DFT results

We ran r2SCAN+rVV10 on r2SCAN geometries on Ru_i in amorphous Y₂O₃ (in the 0 charge state, mean over the most stable site of each cell) (remark: not checked against measurements; a learned potential made the glass; the glass settled further in some cells) and found that its solution energy (against bulk Ru) is 3.05 eV and its solution energy (against a free Ru atom) is -3.62 eV.